DFT results

r2SCAN run on Pd3Pb2Se2 (space group R-3m) finished: interband ε2 at 3 eV = 16, interband ε2 at 5 eV = 7.4
r2SCAN run on Y₃AsO₇ (space group Cmcm) finished: electron mass parallel to the a-axis = 0.71 m₀, electron m* (∥ b) = 0.74 m₀, electron effective mass me* along the c direction = 0.82 m₀
r²SCAN+rVV10 run on C₂H₆ClN₃OS (space group P2₁/c) finished: minimum H–O interatomic distance = 0.98 angstrom, minimum H–N interatomic distance = 1.02 angstrom, minimum C–H interatomic distance = 1.08 angstrom, minimum C–N interatomic distance = 1.29 angstrom, minimum C–S interatomic distance = 1.73 angstrom, minimum H–Cl interatomic distance = 2.12 angstrom
r2SCAN run on SmCoIn₅ (space group P4/mmm) finished: average volume per atom = 22 Å³/atom
r2SCAN run on KPb2IrO6 (space group Pnnm) finished: Fermi-level DOS projected onto Pb 6s orbitals (per eV per Pb atom) = 0.10, Fermi-level DOS projected onto Pb 6p orbitals (per eV per Pb atom) = 0.079, Fermi-level DOS projected onto Ir 5d orbitals (per eV per Ir atom) = 0.60, Fermi-level DOS projected onto O 2p orbitals (per eV per O atom) = 0.15
HSE06 run on ZnInAsTe (space group R3m) finished: calculated VBM–CBM gap = 1.0 eV
r2SCAN run on Sr2FeScAsO3 (space group P4/nmm) finished: CBM effective mass = 1.50 m₀
HSE06 run on Ni2Fe3Nb(PO4)6 (space group R3) finished: calculated VBM–CBM gap = 4.0 eV
r²SCAN+U run on Ba₂NiTe₄O₁₀Cl₂ (space group P-1) finished: electric field gradient Vzz at Ba = -4.62 ×10²¹ V/m², Ba quadrupolar asymmetry parameter ηQ = 0.77, Ba quadrupolar coupling magnitude = 26.3 MHz, highest pure quadrupole resonance frequency of barium = 14.4 MHz, electric field gradient Vzz at Ni = 6.17 ×10²¹ V/m², Ni quadrupolar asymmetry parameter ηQ = 0.50
r2SCAN run on Hf₄VIr₃ (space group I4/mmm) finished: interband ε2 at 0.5 eV = 82, interband ε2 at 0.75 eV = 48, interband ε2 at 1 eV = 35, interband ε2 at 1.25 eV = 29, interband ε2 at 1.5 eV = 24, interband ε2 at 2 eV = 23
r2SCAN run on LaAgPb (space group P6₃mc) finished: lightness in the CIE L*a*b* color space = 79, colour parameter a* = 2, CIELAB b* = 0.00, metric chroma C*ab = 2
r2SCAN run on Y₂Sc₂C₂N (space group C2/m) finished: E_f = -0.9 eV atom⁻¹